First-principles data

GaLiSi(100) surface [F-43m, no. 216] by r2SCAN meta-GGA (remark: may be polar) → E_surf 0.9 J m⁻²
VCoB3 [Cmcm], (101) surface, no spin by r2SCAN meta-GGA → E_surf 2.6 J m⁻²
ordered TiIn0.8Al0.2(110) surface [P4/mmm, no. 123] by r2SCAN meta-GGA → E_surf 1.3 J m⁻²
RhSbAs(001) surface [P2_1/c, no. 14] by r2SCAN meta-GGA → E_surf 1.1 J m⁻²
monocalcium aluminate (CaAl2O4) [P2_1/m, no. 11], (010) slab by r2SCAN meta-GGA → E_surf 1.1 J m⁻²
orthorhombic iodine(010) surface by r2SCAN+rVV10 (remark: perhaps lowered by a distortion) → E_surf 0.2 J m⁻²
Sn6Mn6Hf(10-10) surface [P6/mmm, no. 191] by r2SCAN meta-GGA → E_surf 1.0 J m⁻²
perovskite NbCaO3(111) surface by GGA-PBEsol → E_surf 1.4 J m⁻²